Simulation summary

r²SCAN gives the N_O defect in a-In-Zn-O (In/Zn = 1/3) (charge -1, as a nitride ion, with N bonded to Zn at 1.93 Å, Zn at 1.96 Å, In at 2.11 Å, In at 2.19 Å) (remark: a learned potential made the glass) a largest harmonic vibrational wavenumber with only the defect atoms free to move of 586 cm⁻¹ and a net Bader charge of that nitrogen atom of -1.52 e. r²SCAN predicts that the point defect Os(Hf) in baddeleyite-type hafnium(IV) oxide (net spin 2 μB at charge +2 and 3 μB at charge +1) (remark: a lower electronic state was found; such energies were too low in their lab check) has a vertical emission energy for radiative electron capture at charge state +2 of 2.20 eV. rev-vdW-DF2 gives C6* (chain) → 2 CCC* on Ru(10-15) (chain-C6: a chain of bare carbon atoms) (remark: this method missed its lab check) an activation barrier relative to the adsorbed reactant of 1.05 eV. LAK on r2SCAN geometries predicts that a Zn atom (with a share of the trapped electrons; neighbours O at 1.97, 2.01 and 2.11 Å; nearest metal Ga at 2.57 Å; 3.63 Å from the defect) at interstitial H (charge -1; as a hydroxyl; nearest metals Zn at 2.4 Å, Zn at 2.5 Å, In at 2.7 Å, Zn at 2.8 Å and Zn at 3.3 Å) in amorphous oxide with a metal composition of In:Ga:Zn = 1:1:2 (remark: such values missed their lab check; a learned potential made the glass; metals trap two of the electrons, and in HSE06 such forms are almost never as stable as charge +1; includes a lasting rearrangement of the glass) has a C_Q(⁶⁷Zn) of -14.8 MHz and an electric-field-gradient (EFG) asymmetry η of 0.86.